Calculations on Au1 F5 Pd1 (space group P-1, triclinic) (at 300 K) with r2SCAN yield a κ$_{L}$ of 2.3 W/m-K, a lattice thermal conductivity κ$_{l}$ in the absence of isotopic disorder of 2.3 W/m-K, a κ$_{ph}$ with boundary scattering for 100 nm grains of 2.1 W/m-K, a thermal diffusivity α (lattice only) of 0.99 mm²/s, a heat capacity at constant volume (C$_{v}$) of 2.36 MJ/(m³ K) and a heat-capacity-weighted phonon–phonon linewidth in per cent of frequency of 7.0.
With r2SCAN, we obtain for hafnium titanate (HfTiO$_{4}$) (space group P1, triclinic) (at 600 K) a κ$_{L}$ of 2.3 W/m-K, a lattice thermal conductivity κ$_{l}$ in the absence of isotopic disorder of 2.3 W/m-K, a κ$_{ph}$ with boundary scattering for 100 nm grains of 2.0 W/m-K, a thermal diffusivity α (lattice only) of 0.68 mm²/s, a heat capacity at constant volume (C$_{v}$) of 3.41 MJ/(m³ K) and a heat-capacity-weighted phonon–phonon linewidth in per cent of frequency of 5.3.
Calculations on Ni3 O6 Pd1 (space group R3, rhombohedral) (at 300 K) with r²SCAN+U yield a lattice thermal conductivity along the a axis of 21 W/m-K, a κ$_{L}$ along b of 21 W/m-K and a κ$_{lat}$ (c axis) of 18 W/m-K.
With r2SCAN, we obtain for PdP3O9 (space group P-1) (at 600 K) a κ$_{L}$ of 2.4 W/m-K, a lattice thermal conductivity κ$_{l}$ in the absence of isotopic disorder of 2.4 W/m-K, a κ$_{ph}$ with boundary scattering for 100 nm grains of 2.0 W/m-K, a thermal diffusivity α (lattice only) of 0.94 mm²/s, a heat capacity at constant volume (C$_{v}$) of 2.51 MJ/(m³ K) and a heat-capacity-weighted phonon–phonon linewidth in per cent of frequency of 3.7.
Calculations on N1 O1 Se2 Y3 (space group C2/m, monoclinic) (at 600 K) with r2SCAN yield a κ$_{L}$ of 2.3 W/m-K, a lattice thermal conductivity κ$_{l}$ in the absence of isotopic disorder of 2.3 W/m-K, a κ$_{ph}$ with boundary scattering for 100 nm grains of 1.9 W/m-K, a thermal diffusivity α (lattice only) of 1.2 mm²/s, a heat capacity at constant volume (C$_{v}$) of 1.92 MJ/(m³ K) and a heat-capacity-weighted phonon–phonon linewidth in per cent of frequency of 3.2.
Calculations on Cd2 S1 Te1 (space group I-42d, tetragonal) (at 300 K) with r²SCAN+rVV10 yield a κ$_{L}$ of 3.8 W/m-K, a lattice thermal conductivity κ$_{l}$ in the absence of isotopic disorder of 3.8 W/m-K, a κ$_{ph}$ with boundary scattering for 100 nm grains of 1.8 W/m-K, a thermal diffusivity α (lattice only) of 2.8 mm²/s, a heat capacity at constant volume (C$_{v}$) of 1.34 MJ/(m³ K) and a heat-capacity-weighted phonon–phonon linewidth in per cent of frequency of 1.9.
With r²SCAN+rVV10, we obtain for SrI2 (space group Pnma) (at 300 K) a κ$_{L}$ of 0.98 W/m-K, a lattice thermal conductivity κ$_{l}$ in the absence of isotopic disorder of 0.98 W/m-K, a κ$_{ph}$ with boundary scattering for 100 nm grains of 0.72 W/m-K, a thermal diffusivity α (lattice only) of 1.0 mm²/s, a heat capacity at constant volume (C$_{v}$) of 0.97 MJ/(m³ K) and a heat-capacity-weighted phonon–phonon linewidth in per cent of frequency of 3.5.
Calculations on Cd2 K2 O3 (space group P2$_{1}$/c, monoclinic) (at 300 K) with r2SCAN yield a lattice thermal conductivity along the a axis of 1.1 W/m-K, a κ$_{L}$ along b of 0.91 W/m-K and a κ$_{lat}$ (c axis) of 0.89 W/m-K.
With r2SCAN, we obtain for As1 Cd1 Ge1 P1 (space group I2$_{1}$2$_{1}$2$_{1}$, orthorhombic) (at 600 K) a κ$_{L}$ of 3.7 W/m-K, a lattice thermal conductivity κ$_{l}$ in the absence of isotopic disorder of 3.7 W/m-K, a κ$_{ph}$ with boundary scattering for 100 nm grains of 1.9 W/m-K, a thermal diffusivity α (lattice only) of 2.2 mm²/s, a heat capacity at constant volume (C$_{v}$) of 1.70 MJ/(m³ K) and a heat-capacity-weighted phonon–phonon linewidth in per cent of frequency of 2.4.
With r²SCAN+U, we obtain for Ba2SrFe2O6 (space group I4/mmm) (at 600 K) a κ$_{L}$ of 2.8 W/m-K, a lattice thermal conductivity κ$_{l}$ in the absence of isotopic disorder of 2.8 W/m-K, a κ$_{ph}$ with boundary scattering for 100 nm grains of 2.3 W/m-K, a thermal diffusivity α (lattice only) of 1.1 mm²/s, a heat capacity at constant volume (C$_{v}$) of 2.66 MJ/(m³ K) and a heat-capacity-weighted phonon–phonon linewidth in per cent of frequency of 5.8.
With r²SCAN+rVV10, we obtain for MnPS3 (space group C2/m) (at 600 K) a lattice thermal conductivity along the a axis of 3.3 W/m-K, a κ$_{L}$ along b of 3.0 W/m-K and a κ$_{lat}$ (c axis) of 1.2 W/m-K.
With r2SCAN, we obtain for Er2 O4 Se1 Si1 (space group Pbcm, orthorhombic) (at 600 K) a lattice thermal conductivity along the a axis of 1.4 W/m-K, a κ$_{L}$ along b of 2.1 W/m-K and a κ$_{lat}$ (c axis) of 1.3 W/m-K.